{"compound": "C4Cl6Ge2O4Ru", "space_group": "P21/c", "system": "at 4 GPa", "method": "optB88-vdW", "remark": "doubtful", "harmonic mean of the directional hole effective masses [m₀]": 3.772}
{"compound": "Ca4SbSe2Cl", "space_group": "I4/mmm", "method": "r²SCAN", "shear modulus (VRH average) [GPa]": 28.93, "E_VRH [GPa]": 70.86, "elastic stiffness constant C11 [GPa]": 102.2, "elastic stiffness constant C12 [GPa]": 16.82, "elastic stiffness constant C13 [GPa]": 16.99}
{"compound": "InSH", "space_group": "Pm", "system": "+2% uniaxial strain along [001]", "method": "r2SCAN+D3(BJ)", "volume [A^3/atom]": 22.4}
{"compound": "WRu5Si4", "space_group": "P4/mmm", "method": "r²SCAN", "heat of formation [eV/atom]": -0.55}
{"compound": "C14H12N2O4", "space_group": "P-1", "system": "+1.6% biaxial strain in the (001) plane", "method": "HSE06+BSE", "binding energy E_bind of the lowest momentum-direct exciton [eV]": 2.713}
{"compound": "Pb2TeS", "space_group": "P4/mmm", "method": "r²SCAN", "volume [A^3/atom]": 31.1}
{"compound": "Mg2WO5", "space_group": "Cmcm", "method": "GGA-PBEsol", "heat of formation [eV/atom]": -2.49}
{"compound": "SnSi4", "space_group": "I-4m2", "system": "(001) biaxial strain, ε = +2%", "method": "HSE06", "computed lowest direct bandgap [eV]": 0.731}